Relaxed structures from a DFT study of interstitial Ta at the Frank partial of vacancy type in Si (Fd-3m)

They can include metastable forms and reference structures, such as a clean host or a free molecule. Learned potentials proposed many of the starting structures, and made any amorphous part.

The host after the guest has left (Si616), relaxed in r2SCAN:
616
Lattice="21.269 -20.057 -2.2998 19.0102 20.057 1.6686 0 0 15.3992" pbc="T T T"
Si 34.004 -6.065 -0.563
Si 34.006 -3.664 -0.593
Si 36.247 -2.796 -0.596
Si 31.832 -7.084 -0.532
Si 29.441 -3.259 -0.537
Si 22.964 -13.398 -0.355
Si 22.992 -11.05 -0.36
Si 29.689 -10.619 -0.435
Si 25.221 -10.191 -0.385
Si 25.244 -7.841 -0.386
Si 20.729 -7.291 -0.354
Si 27.424 -6.856 -0.42
Si 20.741 -4.976 -0.351
Si 27.385 -4.501 -0.43
Si 22.947 -4.192 -0.366
Si 18.625 -1.138 -0.372
Si 25.142 -1.126 -0.395
Si 18.401 -17.279 -0.332
Si 20.678 -16.529 -0.339
Si 20.707 -14.181 -0.336
Si 16.123 -13.348 -0.305
Si 16.162 -10.972 -0.296
Si 18.45 -10.348 -0.327
Si 18.485 -8.022 -0.335
Si 14.009 -6.871 -0.295
Si 14.032 -4.538 -0.329
Si 16.34 -4.165 -0.343
Si 22.96 -1.893 -0.336
Si 11.741 -9.697 -0.2
Si 11.718 -7.311 -0.166
Si 7.34 -6.038 -0.088
Si 7.377 -3.625 -0.042
Si 9.65 -2.881 -0.047
Si 0.554 0.392 0.032
Si 2.803 -0.379 0.051
Si 7.303 0.437 0.135
Si 9.54 -0.351 0.246
Si 28.865 1.02 0.426
Si 31.116 -0.846 1.238
Si 30.315 3.033 1.231
Si 13.193 -1.368 1.273
Si 33.29 -0.408 1.324
Si 39.685 -0.38 1.318
Si 37.439 0.394 1.307
Si 32.723 3.569 1.329
Si 30.688 -6.392 1.404
Si 30.641 -3.973 1.382
Si 32.873 -2.919 1.356
Si 15.474 -1.14 1.429
Si 32.842 6.032 1.394
Si 26.343 -13.274 1.546
Si 26.365 -10.903 1.536
Si 28.548 -9.913 1.499
Si 28.568 -7.531 1.497
Si 24.105 -7.148 1.549
Si 19.695 -1.912 1.536
Si 15.441 1.124 1.529
Si 28.521 7.406 1.468
Si 28.495 9.783 1.509
Si 21.83 -17.289 1.584
Si 24.092 -16.496 1.576
Si 17.279 -14.128 1.612
Si 24.112 -14.136 1.568
Si 19.56 -13.428 1.591
Si 19.594 -11.089 1.593
Si 21.85 -10.323 1.569
Si 15.087 -10.091 1.636
Si 21.878 -7.988 1.569
Si 15.097 -7.745 1.623
Si 17.389 -7.236 1.591
Si 17.422 -4.936 1.58
Si 24.11 -4.817 1.563
Si 19.645 -4.219 1.573
Si 26.302 -3.878 1.558
Si 12.96 -3.651 1.594
Si 21.863 -1.155 1.57
Si 21.858 1.147 1.612
Si 17.55 1.943 1.601
Si 24.046 1.899 1.64
Si 23.938 4.18 1.602
Si 26.228 4.565 1.563
Si 26.247 6.909 1.567
Si 21.765 8.047 1.637
Si 21.779 10.365 1.642
Si 24.055 11.004 1.607
Si 24.073 13.361 1.624
Si 12.814 -10.641 1.703
Si 26.175 -1.563 1.661
Si 17.352 4.221 1.671
Si 12.761 4.408 1.739
Si 19.55 5.003 1.651
Si 19.531 7.311 1.667
Si 14.973 7.797 1.715
Si 15.002 10.157 1.724
Si 17.228 11.038 1.688
Si 17.257 13.391 1.694
Si 19.511 14.188 1.667
Si 19.54 16.537 1.68
Si 21.814 17.296 1.665
Si 8.396 -6.979 1.821
Si 10.644 -6.358 1.784
Si 10.654 -3.941 1.835
Si 12.784 6.784 1.759
Si 10.542 10.572 1.782
Si 3.955 -3.542 1.914
Si 6.229 -2.796 1.9
Si 10.68 3.135 1.937
Si 6.21 3.652 1.94
Si 6.216 6.043 1.917
Si 8.398 7.037 1.885
Si 6.182 -0.386 2.035
Si 3.943 0.408 1.987
Si 3.971 2.798 1.95
Si 27.926 -0.061 2.245
Si 10.564 0.671 2.229
Si 12.612 -0.123 3.138
Si 29.838 -0.998 3.208
Si 31.838 -7.092 3.332
Si 34.012 -6.075 3.288
Si 34.019 -3.678 3.295
Si 36.259 -2.799 3.258
Si 36.382 -0.406 3.265
Si 34.182 0.41 3.319
Si 33.958 2.818 3.262
Si 36.244 3.566 3.255
Si 29.552 4.021 3.305
Si 31.833 7.021 3.339
Si 29.689 -10.619 3.42
Si 27.439 -6.86 3.446
Si 29.563 -3.372 3.391
Si 16.5 -1.897 3.362
Si 14.228 1.579 3.444
Si 29.583 6.431 3.369
Si 18.394 -17.281 3.516
Si 20.673 -16.527 3.508
Si 20.706 -14.179 3.513
Si 22.965 -13.396 3.495
Si 16.152 -13.325 3.548
Si 22.994 -11.047 3.491
Si 18.457 -10.342 3.523
Si 25.224 -10.187 3.467
Si 18.483 -8.022 3.515
Si 25.251 -7.834 3.471
Si 20.723 -7.297 3.498
Si 20.726 -4.988 3.5
Si 14.035 -4.54 3.518
Si 27.445 -4.502 3.479
Si 16.344 -4.164 3.502
Si 22.928 -4.215 3.496
Si 22.816 -1.928 3.534
Si 18.656 -1.141 3.452
Si 18.623 1.16 3.495
Si 20.784 1.923 3.528
Si 27.274 3.661 3.523
Si 22.865 4.949 3.54
Si 22.877 7.253 3.545
Si 25.16 7.778 3.503
Si 25.152 10.126 3.511
Si 27.422 10.695 3.453
Si 16.174 -10.96 3.554
Si 11.74 -9.708 3.647
Si 14.009 -6.875 3.553
Si 24.938 -1.116 3.585
Si 13.965 3.86 3.637
Si 20.654 4.23 3.561
Si 16.153 4.813 3.605
Si 16.142 7.14 3.629
Si 18.366 7.993 3.596
Si 18.381 10.326 3.606
Si 20.632 11.103 3.572
Si 20.659 13.442 3.584
Si 16.108 14.131 3.624
Si 22.934 14.155 3.555
Si 16.128 16.495 3.625
Si 18.387 17.3 3.608
Si 11.718 -7.318 3.681
Si 24.927 1.151 3.666
Si 11.647 7.476 3.697
Si 11.681 9.863 3.701
Si 13.857 10.873 3.655
Si 13.883 13.251 3.654
Si 7.338 -6.04 3.761
Si 7.375 -3.626 3.807
Si 9.648 -2.881 3.801
Si 9.539 6.309 3.809
Si 2.8 -0.376 3.9
Si 0.552 0.392 3.886
Si 7.348 2.87 3.869
Si 9.533 3.881 3.856
Si 7.302 0.438 3.986
Si 27.208 1.359 3.952
Si 9.54 -0.35 4.096
Si 30.784 0.305 5.031
Si 13.207 -1.37 5.114
Si 32.994 -0.471 5.149
Si 32.893 -2.911 5.221
Si 39.713 -0.383 5.19
Si 37.48 0.392 5.195
Si 30.58 2.895 5.175
Si 32.845 3.648 5.217
Si 30.716 -6.406 5.288
Si 30.745 -4.006 5.292
Si 15.491 -1.141 5.267
Si 32.886 6.074 5.251
Si 28.523 7.374 5.32
Si 21.828 -17.29 5.434
Si 24.09 -16.494 5.426
Si 24.112 -14.134 5.418
Si 19.565 -13.427 5.444
Si 26.344 -13.271 5.397
Si 19.596 -11.087 5.444
Si 26.369 -10.898 5.388
Si 21.851 -10.321 5.421
Si 28.554 -9.91 5.357
Si 21.876 -7.988 5.421
Si 28.586 -7.526 5.363
Si 17.384 -7.239 5.442
Si 24.103 -7.146 5.403
Si 17.415 -4.941 5.43
Si 24.103 -4.816 5.421
Si 19.635 -4.225 5.427
Si 26.289 -3.868 5.421
Si 12.962 -3.651 5.44
Si 19.647 -1.919 5.403
Si 15.466 1.124 5.354
Si 17.582 1.939 5.413
Si 26.219 4.571 5.448
Si 26.239 6.91 5.426
Si 28.498 9.76 5.357
Si 24.056 10.995 5.44
Si 17.286 -14.127 5.467
Si 15.087 -10.092 5.487
Si 15.093 -7.746 5.474
Si 21.797 -1.152 5.459
Si 21.744 1.149 5.497
Si 17.354 4.216 5.512
Si 23.923 4.186 5.476
Si 19.55 4.997 5.489
Si 19.533 7.305 5.507
Si 21.769 8.037 5.474
Si 21.779 10.358 5.484
Si 17.226 11.039 5.536
Si 17.255 13.392 5.543
Si 24.072 13.355 5.464
Si 19.509 14.19 5.514
Si 19.538 16.539 5.529
Si 21.811 17.301 5.513
Si 12.812 -10.64 5.555
Si 10.645 -6.358 5.63
Si 26.1 -1.563 5.56
Si 23.892 1.911 5.571
Si 12.761 4.409 5.587
Si 12.783 6.785 5.608
Si 14.971 7.797 5.562
Si 15 10.158 5.573
Si 10.545 10.566 5.638
Si 8.397 -6.98 5.666
Si 10.655 -3.94 5.682
Si 6.227 -2.793 5.748
Si 8.398 7.037 5.738
Si 3.953 -3.539 5.759
Si 3.939 0.407 5.84
Si 3.97 2.798 5.801
Si 10.681 3.134 5.785
Si 6.209 3.651 5.792
Si 6.216 6.042 5.769
Si 6.179 -0.384 5.884
Si 27.693 0.148 6.002
Si 10.573 0.669 6.077
Si 29.72 -0.695 6.892
Si 12.627 -0.12 6.979
Si 34.017 -6.073 7.147
Si 34.031 -3.677 7.145
Si 36.26 -2.8 7.112
Si 36.31 -0.405 7.093
Si 34.078 0.394 7.079
Si 33.993 2.813 7.133
Si 36.263 3.564 7.121
Si 31.852 -7.105 7.205
Si 29.572 -3.173 7.155
Si 16.481 -1.898 7.22
Si 29.586 3.968 7.153
Si 29.594 6.397 7.211
Si 31.837 7.025 7.192
Si 22.968 -13.391 7.346
Si 23.001 -11.04 7.342
Si 29.695 -10.627 7.271
Si 25.231 -10.172 7.317
Si 25.264 -7.812 7.321
Si 20.719 -7.298 7.349
Si 27.452 -6.81 7.293
Si 27.483 -4.428 7.322
Si 18.629 -1.139 7.322
Si 14.249 1.579 7.276
Si 25.145 7.802 7.344
Si 27.422 10.691 7.296
Si 18.402 -17.282 7.375
Si 20.679 -16.528 7.363
Si 20.71 -14.178 7.365
Si 16.152 -13.322 7.398
Si 16.174 -10.958 7.405
Si 18.456 -10.341 7.373
Si 18.48 -8.022 7.365
Si 14.006 -6.874 7.403
Si 20.719 -4.991 7.353
Si 14.029 -4.54 7.367
Si 16.335 -4.166 7.352
Si 22.919 -4.215 7.354
Si 22.782 -1.931 7.407
Si 18.56 1.16 7.357
Si 20.701 1.933 7.406
Si 27.281 3.683 7.387
Si 20.632 4.239 7.415
Si 16.153 4.81 7.448
Si 22.841 4.965 7.398
Si 22.863 7.265 7.398
Si 18.365 7.992 7.438
Si 25.146 10.143 7.353
Si 20.63 11.103 7.414
Si 20.658 13.442 7.43
Si 22.932 14.159 7.394
Si 11.738 -9.701 7.496
Si 11.715 -7.314 7.531
Si 24.892 -1.104 7.488
Si 13.967 3.858 7.482
Si 16.143 7.137 7.474
Si 11.649 7.473 7.55
Si 18.38 10.325 7.451
Si 13.86 10.87 7.508
Si 13.887 13.248 7.512
Si 16.112 14.126 7.477
Si 16.132 16.489 7.481
Si 18.39 17.298 7.461
Si 7.338 -6.031 7.603
Si 9.651 -2.879 7.65
Si 24.839 1.164 7.557
Si 11.684 9.86 7.557
Si 7.377 -3.62 7.653
Si 7.349 2.869 7.718
Si 9.535 3.878 7.704
Si 9.542 6.305 7.659
Si 2.808 -0.381 7.761
Si 0.562 0.391 7.752
Si 7.305 0.437 7.833
Si 9.545 -0.349 7.942
Si 27.102 1.412 7.88
Si 30.69 0.356 8.884
Si 13.202 -1.363 8.968
Si 32.926 -0.438 8.963
Si 39.677 -0.384 9.034
Si 37.425 0.389 9.03
Si 30.691 -6.339 9.11
Si 30.696 -3.902 9.098
Si 32.875 -2.879 9.055
Si 15.483 -1.138 9.127
Si 30.573 2.909 9.059
Si 32.843 3.655 9.067
Si 32.887 6.077 9.104
Si 26.345 -13.27 9.244
Si 26.372 -10.897 9.234
Si 28.555 -9.904 9.196
Si 28.59 -7.519 9.198
Si 15.441 1.126 9.215
Si 28.523 7.371 9.156
Si 28.499 9.761 9.2
Si 21.832 -17.29 9.285
Si 24.093 -16.494 9.276
Si 17.285 -14.126 9.316
Si 24.114 -14.134 9.267
Si 19.564 -13.426 9.293
Si 19.597 -11.086 9.293
Si 21.852 -10.319 9.27
Si 15.086 -10.089 9.336
Si 21.879 -7.984 9.269
Si 15.092 -7.744 9.323
Si 17.381 -7.239 9.292
Si 24.106 -7.136 9.25
Si 17.406 -4.941 9.279
Si 24.114 -4.804 9.269
Si 19.623 -4.225 9.276
Si 26.303 -3.837 9.27
Si 12.962 -3.645 9.29
Si 19.639 -1.919 9.266
Si 21.787 -1.151 9.337
Si 17.548 1.946 9.28
Si 23.908 4.199 9.325
Si 26.196 4.636 9.265
Si 19.533 5.008 9.341
Si 26.226 6.96 9.262
Si 21.755 8.053 9.323
Si 21.773 10.371 9.332
Si 24.046 11.022 9.277
Si 24.069 13.374 9.306
Si 12.811 -10.633 9.405
Si 26.086 -1.531 9.446
Si 21.683 1.149 9.354
Si 23.813 1.926 9.445
Si 17.341 4.223 9.364
Si 12.766 4.403 9.437
Si 19.523 7.315 9.357
Si 14.976 7.793 9.412
Si 15.003 10.154 9.425
Si 17.229 11.035 9.387
Si 17.258 13.388 9.397
Si 19.512 14.185 9.366
Si 19.539 16.535 9.382
Si 21.813 17.295 9.366
Si 8.396 -6.964 9.509
Si 10.646 -6.351 9.48
Si 10.656 -3.935 9.533
Si 12.787 6.78 9.459
Si 10.551 10.557 9.5
Si 3.956 -3.545 9.613
Si 6.23 -2.796 9.599
Si 10.682 3.133 9.635
Si 6.21 3.65 9.64
Si 6.218 6.041 9.618
Si 8.4 7.031 9.588
Si 6.189 -0.387 9.735
Si 3.951 0.406 9.691
Si 3.97 2.797 9.65
Si 10.568 0.67 9.927
Si 27.63 0.211 9.98
Si 29.659 -0.672 10.771
Si 12.618 -0.121 10.837
Si 36.264 -0.401 10.941
Si 34.012 0.397 10.921
Si 31.829 -7.069 11.031
Si 34.005 -6.06 10.99
Si 34.007 -3.663 10.981
Si 29.527 -3.148 11.01
Si 36.243 -2.797 10.96
Si 33.98 2.819 10.982
Si 36.257 3.565 10.971
Si 29.549 3.991 11.003
Si 31.83 7.034 11.039
Si 29.691 -10.618 11.116
Si 27.448 -6.828 11.125
Si 16.482 -1.896 11.078
Si 14.238 1.578 11.143
Si 29.583 6.418 11.063
Si 27.417 10.716 11.13
Si 18.399 -17.281 11.221
Si 20.677 -16.528 11.212
Si 20.707 -14.179 11.214
Si 22.966 -13.394 11.195
Si 16.149 -13.321 11.246
Si 22.997 -11.044 11.19
Si 18.455 -10.343 11.222
Si 25.227 -10.179 11.162
Si 18.479 -8.023 11.214
Si 25.261 -7.825 11.164
Si 20.717 -7.3 11.196
Si 20.712 -4.992 11.196
Si 14.033 -4.534 11.218
Si 27.465 -4.46 11.17
Si 16.34 -4.163 11.207
Si 22.907 -4.216 11.195
Si 18.63 -1.136 11.185
Si 18.538 1.163 11.217
Si 27.224 3.784 11.193
Si 22.822 4.986 11.241
Si 22.852 7.285 11.243
Si 25.12 7.868 11.164
Si 25.134 10.191 11.189
Si 16.172 -10.957 11.254
Si 11.744 -9.687 11.345
Si 14.011 -6.866 11.254
Si 22.819 -1.929 11.265
Si 20.671 1.943 11.268
Si 13.965 3.858 11.338
Si 20.619 4.249 11.262
Si 16.151 4.811 11.306
Si 16.143 7.138 11.329
Si 18.366 7.992 11.296
Si 18.382 10.324 11.306
Si 20.633 11.103 11.27
Si 20.66 13.441 11.283
Si 16.112 14.128 11.329
Si 22.936 14.152 11.252
Si 16.13 16.492 11.335
Si 18.388 17.296 11.314
Si 11.721 -7.303 11.382
Si 24.947 -1.14 11.425
Si 24.754 1.137 11.401
Si 11.652 7.467 11.403
Si 11.688 9.853 11.414
Si 13.862 10.869 11.361
Si 13.888 13.247 11.366
Si 7.339 -6.037 11.458
Si 7.377 -3.624 11.506
Si 9.65 -2.88 11.502
Si 9.543 6.303 11.511
Si 2.807 -0.381 11.601
Si 0.56 0.39 11.584
Si 7.35 2.868 11.568
Si 9.536 3.877 11.555
Si 7.306 0.436 11.686
Si 9.544 -0.35 11.795
Si 26.964 1.574 11.819
Si 13.194 -1.365 12.822
Si 32.855 -0.445 12.818
Si 30.598 0.349 12.776
Si 37.447 0.391 12.846
Si 30.668 -3.906 12.937
Si 32.846 -2.882 12.902
Si 39.691 -0.384 12.866
Si 30.535 2.952 12.918
Si 32.823 3.662 12.909
Si 28.552 -9.905 13.046
Si 28.576 -7.52 13.043
Si 30.677 -6.342 12.958
Si 15.475 -1.139 12.98
Si 26.15 4.798 13.041
Si 32.881 6.087 12.951
Si 28.504 7.446 12.977
Si 28.496 9.81 13.035
Si 21.832 -17.29 13.133
Si 24.094 -16.495 13.124
Si 24.113 -14.134 13.116
Si 19.557 -13.432 13.143
Si 26.344 -13.27 13.093
Si 19.589 -11.094 13.143
Si 26.368 -10.897 13.083
Si 21.843 -10.331 13.119
Si 21.87 -8.001 13.115
Si 17.39 -7.233 13.143
Si 24.093 -7.166 13.092
Si 17.418 -4.936 13.133
Si 24.094 -4.846 13.098
Si 19.637 -4.221 13.129
Si 26.234 -3.837 13.064
Si 12.961 -3.648 13.143
Si 19.657 -1.916 13.122
Si 26.505 -1.542 13.14
Si 15.445 1.126 13.078
Si 26.198 7.082 13.084
Si 24.054 11.004 13.149
Si 17.276 -14.13 13.165
Si 15.096 -10.076 13.186
Si 15.101 -7.734 13.174
Si 21.809 -1.149 13.184
Si 21.657 1.152 13.209
Si 17.555 1.945 13.153
Si 17.346 4.222 13.221
Si 23.9 4.217 13.154
Si 19.541 5.006 13.203
Si 19.528 7.313 13.215
Si 21.761 8.052 13.183
Si 21.776 10.37 13.189
Si 17.231 11.036 13.239
Si 17.26 13.388 13.246
Si 24.072 13.361 13.169
Si 19.514 14.186 13.217
Si 19.541 16.535 13.232
Si 21.815 17.294 13.216
Si 12.825 -10.614 13.255
Si 10.645 -6.354 13.333
Si 23.776 1.94 13.287
Si 12.764 4.403 13.291
Si 12.789 6.778 13.312
Si 14.975 7.794 13.266
Si 15.005 10.154 13.277
Si 10.541 10.58 13.338
Si 8.396 -6.973 13.367
Si 10.655 -3.938 13.385
Si 6.231 -2.797 13.45
Si 8.399 7.037 13.435
Si 3.957 -3.545 13.464
Si 3.944 0.406 13.537
Si 3.973 2.797 13.5
Si 10.681 3.132 13.487
Si 6.211 3.652 13.49
Si 6.218 6.043 13.466
Si 6.184 -0.387 13.584
Si 10.566 0.67 13.779
Si 27.163 1.666 14.287
Si 29.799 -0.857 14.712
Si 12.614 -0.122 14.69
Si 34.09 0.407 14.684
Si 36.319 -0.402 14.757
Si 33.968 2.818 14.82
Si 36.25 3.563 14.821
Si 29.51 4.2 14.772
Si 16.477 -1.898 14.926
Si 27.207 3.901 14.893
Si 29.577 6.552 14.88
Si 31.844 7.059 14.886
Si 14.233 1.577 14.997
Si 27.42 10.703 14.996
Si 25.028 1.145 15.065
Si 18.562 1.162 15.087
Si 20.706 1.934 15.147
Si 20.64 4.241 15.12
Si 22.848 4.978 15.095
Si 22.862 7.276 15.104
Si 25.141 7.821 15.071
Si 18.367 7.992 15.149
Si 25.144 10.157 15.074
Si 20.634 11.103 15.124
Si 20.661 13.441 15.136
Si 22.937 14.152 15.106
Si 13.966 3.858 15.19
Si 16.152 4.811 15.159
Si 16.144 7.138 15.181
Si 11.649 7.474 15.246
Si 18.383 10.325 15.157
Si 13.858 10.874 15.207
Si 13.883 13.253 15.206
Si 16.11 14.129 15.175
Si 16.126 16.493 15.176
Si 18.387 17.297 15.16
Si 11.682 9.862 15.25
Si 7.349 2.869 15.418
Si 9.534 3.88 15.405
Si 9.541 6.307 15.358
